| crystal | case | functional | remark | effective number of neighbours coordinating indium | max. In displacement from ideal site [angstrom] | average bond length at the Ta sites [angstrom] | shortest Ta–X bond (X = any bonded atom) [angstrom] | effective number of neighbours coordinating tantalum | max. Ta displacement from ideal site [angstrom] |
|---|---|---|---|---|---|---|---|---|---|
| rutile TiO₂ with 1 Ti replaced by In and 1 by Ta in a supercell of 16 formula units | lowest-energy config. found, stress = 0, SG Cm | r2SCAN+rVV10 | not checked against measurements; the rutile cell can't hold a distortion that may lower it | 6 | 0.02 | 1.976 | 1.938 | 6 | 0.01 |